Q: What does PBE+D3(BJ) give for ordered SnS$_{1.5}$Se$_{0.5}$ in P3m1, trigonal (-2.4% biaxial strain in the (0001) plane)?
A: The harmonic average of the effective mass of holes over crystal directions is 0.465 m₀, the elastic strain energy is 12.81 meV per atom and the average in-plane normal stress (+ tensile, − compressive) is -3.755 GPa.

Task: estimate the DFT-LDA result for SnSi4Ge5 in Cm.
Answer: harmonic average of the effective mass of holes over crystal directions 0.120 m₀

Q: What does PBE+D3(BJ) give for Cs$_4$MgAs$_2$Cl$_{12}$ in R$\bar{3}$m, rhombohedral (+1% biaxial strain in the (10-10) plane) (remark: doubtful)?
A: The harmonic average of the effective mass of holes over crystal directions is 1.930 m₀.

Task: estimate the r²SCAN result for Sr2HfZrO6 in P4/m.
Answer: harmonic average of the effective mass of holes over crystal directions 1.267 m₀

Task: estimate the GGA-PBEsol result for antifluorite Na$_2$Se in Fm$\bar{3}$m, cubic (remark: doubtful).
Answer: harmonic average of the effective mass of holes over crystal directions 0.729 m₀

Task: estimate the DFT-LDA result for ordered Ga$_{0.5}$Al$_{0.5}$N in R3m, rhombohedral (+2% biaxial strain in the (0001) plane).
Answer: harmonic average of the effective mass of holes over crystal directions 0.484 m₀, elastic strain energy 12.44 meV per atom and average in-plane normal stress (+ tensile, − compressive) 8.975 GPa

Task: estimate the r2SCAN+rVV10 result for CaSrHfSnO$_6$ in Pmmm, orthorhombic (remark: doubtful).
Answer: harmonic average of the effective mass of holes over crystal directions 1.198 m₀

Q: What does DFT-LDA give for tetragonal HfO$_2$ (-3.6% biaxial strain in the (100) plane) (remark: doubtful)?
A: The harmonic average of the effective mass of holes over crystal directions is 3.040 m₀.

Q: What does GLLB-SC give for K2NiF4-type Sr$_2$SnO$_4$ in I4/mmm, tetragonal (+2% biaxial strain in the (001) plane, other dimensions held)?
A: The harmonic average of the effective mass of holes over crystal directions is 1.864 m₀.

Q: What does GGA-PBE give for SnGeSi2O8 in Cmmm?
A: The harmonic average of the effective mass of holes over crystal directions is 1.388 m₀.

Q: What does DFT-LDA give for NaTlO in P6$_3$mc, hexagonal (+1% biaxial strain in the (0001) plane, other dimensions held)?
A: The harmonic average of the effective mass of holes over crystal directions is 1.595 m₀.

Q: What does DFT-LDA give for cubic GaAs?
A: The harmonic average of the effective mass of holes over crystal directions is 0.068 m₀.
In experiments on it, the hole mass is 0.5 m_e (298 K).

Task: estimate the DFT-LDA result for ordered W$_{0.75}$Mo$_{0.25}$S$_2$ in P$\bar{6}$m2, hexagonal.
Answer: harmonic average of the effective mass of holes over crystal directions 0.702 m₀

Task: estimate the PBE+D3(BJ) result for a two-dimensional crystal of Sb$_2$SeTe$_2$.
Answer: harmonic average of the effective mass of holes over crystal directions 0.234 m₀

Task: estimate the SCAN result for Li$_2$SnMoO$_6$ in R3, rhombohedral (remark: doubtful).
Answer: harmonic average of the effective mass of holes over crystal directions 3.026 m₀

Q: What does DFT-LDA give for Sr$_2$OTe in R$\bar{3}$m, rhombohedral?
A: The harmonic average of the effective mass of holes over crystal directions is 0.365 m₀.

Q: What does GGA-PBEsol give for CsZnAs$_3$O$_6$ in R3, rhombohedral (remark: doubtful)?
A: The harmonic average of the effective mass of holes over crystal directions is 1.329 m₀.

Task: estimate the r²SCAN result for PbZrO$_3$ in Amm2, orthorhombic (-1.6% uniaxial strain along [100]).
Answer: harmonic average of the effective mass of holes over crystal directions 0.603 m₀

Q: What does r²SCAN give for HfSiC$_2$ in P3m1, trigonal (remark: doubtful)?
A: The harmonic average of the effective mass of holes over crystal directions is 3.231 m₀.

Task: estimate the r²SCAN result for a two-dimensional crystal of Bi$_2$S$_3$ (-2% biaxial strain in its plane).
Answer: harmonic average of the effective mass of holes over crystal directions 0.500 m₀, elastic strain energy 7.493 meV per atom and mean in-plane stress (σ$_{xx}$ + σ$_{yy}$)/2 (negative in compression) -2.153 N/m

Task: estimate the r²SCAN result for SrSnTi2O6 in P4mm (remark: doubtful).
Answer: harmonic average of the effective mass of holes over crystal directions 0.740 m₀

Q: What does mBJ give for orthorhombic MgSiN$_2$ in Pna2$_1$, orthorhombic (-0.8% biaxial strain in the (001) plane)?
A: The harmonic average of the effective mass of holes over crystal directions is 1.721 m₀.

Q: What does GGA-PBEsol give for Ga$_2$AlBP$_4$ in P3m1, trigonal?
A: The harmonic average of the effective mass of holes over crystal directions is 0.309 m₀.

Task: estimate the DFT-LDA result for MoSeTe in P-6m2.
Answer: harmonic average of the effective mass of holes over crystal directions 0.726 m₀, Hill-averaged shear modulus G$_H$ 39.04 GPa, polycrystalline Young's modulus (Hill) 93.21 GPa, single-crystal elastic constant C11 168.2 GPa and single-crystal elastic constant C12 39.11 GPa